r2SCAN-L gives cubic GaPd₂Y in Fm3̄m a calculated energy gap of 0.00 eV. HSE06 hybrid DFT gives β1-Cu3Al in Fm-3m (-1% biaxial strain in the (111) plane) a calculated energy gap of 0.00 eV. DFT-LDA gives monoclinic Re₃S₅Te in Cm a calculated energy gap of 0.00 eV. HSE06 hybrid DFT predicts that trigonal ordered Cd₀.₇₅Zn₀.₂₅S₀.₅Se₀.₅ in P3m1 has a calculated energy gap of 1.78 eV.